{"compound": "Co2NiRuAl4", "space_group": "Pmm2", "method": "r²SCAN", "average volume per atom [Å³/atom]": 12.0}
{"compound": "CF4", "space_group": "Cmc21, No. 36", "method": "PBEsol+D3", "remark": "doubtful", "harmonic mean of the directional hole effective masses [mₑ]": 7.001}
{"compound": "TiC", "space_group": "P63/mmc", "method": "r²SCAN", "unit cell dimension a [Å]": 3.043, "unit-cell edge length c [Å]": 5.366, "crystal density [g cm⁻³]": 4.620, "average nearest-neighbor distance [Å]": 2.211, "smallest first-neighbour distance of carbon [Å]": 2.211, "longest C bond length in the first coordination shell [Å]": 2.211, "measured": "a = 3.06 Å (hexagonal martensite, deformation-induced martensite); TiC (face-centred cubic, Fm-3m): density 4.93 g/cm³ (298 K)"}
{"compound": "ScInGaAlS6", "space_group": "R3", "method": "WC", "remark": "doubtful: it includes the strain energy of another functional's geometry", "enthalpy of formation [eV atom⁻¹]": -1.01}
{"compound": "YCo", "space_group": "Cmcm, No. 63", "system": "-3% uniaxial strain along [100], other dimensions held", "method": "HSE", "calculated energy band gap [eV]": 0.00}
{"compound": "PSe2", "space_group": "C2, No. 5", "method": "HSE06+D3", "crystal density [g cm⁻³]": 3.786, "average nearest-neighbor distance [Å]": 2.269, "unit cell dimension a [Å]": 14.63, "lattice parameter b [Å]": 4.393, "unit-cell edge length c [Å]": 12.14, "cell angle beta (conventional cell) [degrees]": 121.8}
{"compound": "K3SeO4F", "space_group": "I4/mcm, No. 140", "system": "+0.75% shear strain between [100] and [001]", "method": "PET-OMat-S (machine-learned potential)", "E_strained − E_unstrained [meV atom⁻¹]": 0.061, "shear stress τ [GPa]": 0.143}
{"compound": "C6H2Cl2O4", "space_group": "P21/c", "method": "PBEsol+D3(BJ)", "electron effective mass [mₑ]": 2.43}
{"compound": "CdGa2Te4", "space_group": "P-42m, No. 111", "method": "GGA-PBEsol", "enthalpy of formation [eV atom⁻¹]": -0.30}
{"compound": "HfNiGeSi", "space_group": "P4/nmm", "method": "MACE-MPA-0 (machine-learned potential)", "Hill-averaged shear modulus GH [GPa]": 78.50, "Young's modulus (Voigt–Reuss–Hill average) [GPa]": 194.7, "C11 [GPa]": 217.2, "C12 [GPa]": 75.80, "C13 [GPa]": 95.91, "C33 [GPa]": 159.5}
{"compound": "Kr", "space_group": "Im-3m, No. 229", "method": "PBEsol+D3(BJ)", "remark": "doubtful", "harmonic mean of the directional hole effective masses [mₑ]": 2.055}
{"compound": "Mg3Cd2ZnTe6", "space_group": "P3m1, No. 156", "method": "MACE-MPA-0+D3(BJ) (machine-learned potential)", "Hill-averaged shear modulus GH [GPa]": 12.36, "Young's modulus (Voigt–Reuss–Hill average) [GPa]": 33.69, "C11 [GPa]": 58.81, "C12 [GPa]": 35.85, "C13 [GPa]": 27.11, "C33 [GPa]": 71.82}
{"compound": "ZnIn2GeO6", "space_group": "R3, No. 146", "method": "MACE-MPA-0+D3(BJ) (machine-learned potential)", "average volume per atom [Å³/atom]": 11.4}
{"compound": "NaMoIn2F6", "space_group": "I4/mmm, No. 139", "method": "GGA-PBEsol", "net magnetic moment μ [Bohr magnetons per atom]": 0.30}
{"compound": "Zr3Ti3Sn2Si", "space_group": "P-62m, No. 189", "method": "HSE", "calculated energy band gap [eV]": 0.00}
{"compound": "La2Fe2Al2C", "space_group": "C2/m", "method": "MACE-MPA-0 (machine-learned potential)", "remark": "doubtful: it relaxed to a cell whose proportions differ from the given one's by over 8%", "bulk modulus B0 [GPa]": 69}